Within HSE03, a (11-20) slab of BiLiSn3Te5 (about 9 Å thick (on the ordered crystal's own axes), with Pb for the outermost Sn) is found to have a calculated energy gap of 0.74 eV.
A neutral N interstitial in Ta4W3Ru (Pmmm) (32-atom cell) was studied in r²SCAN, where its DOS near E_F (about ±0.4 eV) equals 0.470 states/eV per atom.
The (100) surface of rubidium calcium chloride (P4/mbm) (7.4 Å film) was studied in HSE06, where its γ_surf equals 0.22 J/m2.
The neutral Zr vacancy in ScZn3Zr2 (P4/mmm) (24-atom cell) was studied in r²SCAN+rVV10, where its DOS near E_F (about ±0.4 eV) equals 0.756 states/eV per atom.
Within MS1, La5YAs6 (C2/m) is found to have a DOS near E_F (about ±0.4 eV) of 0.104 states/eV per atom.
Within r²SCAN, the (100) surface of Al5NbTi2 (I4/mmm) (5.9 Å film) is found to have an average distance from each atom to its closest neighbor of 2.750 Å, a geometric slab thickness excluding atomic radii of 4.063 Å and a minimum distance between any two atoms of 2.680 Å.
Within r²SCAN, the (101) surface of Ge2Ru2Sr (I4/mmm) (7.9 Å film) is found to have a DOS near E_F (about ±0.2 eV) of 0.680 states/eV per atom.
A neutral Zr-on-Ti antisite (site 3 of 3) in N2TiZr (P4mm) (48-atom cell, from the pure elements) was studied in PET-OMat-S (machine-learned potential), where its defect formation energy equals -0.16 eV.